| Formula | Case | Theory | Remark | Passivation reaction energy (negative if exothermic) exchanging atoms with H₂ molecules and F₂ molecules, Fermi level at mid-gap of amorphous InGaZnO₄ [eV] | Passivation reaction energy (negative if exothermic) from HF (Fermi level at mid-gap of amorphous InGaZnO4) [eV] |
|---|---|---|---|---|---|
| V_O + H + F complex near the a-Al₂O₃/a-InGaZnO₄ interface | 6.4 Å into the amorphous InGaZnO4 from interface 1 | hybrid DFT (HSE06) | one site in one model; the defect moves or rebonds away from this site; a lower structure may be missing; not checked against measurements | -3.71 | -0.80 |